DFT results

r2SCAN run on intermetallic Ag₂Au₉Ga (space group P4/mmm) finished: DOS(EF) = 0.28 per eV per atom